MoAgCl$_6$ in #148, uniaxial strain ε = +2% along [1$\bar{1}$00]
functional: r²SCAN
volume per atom: 24.0 Å³/atom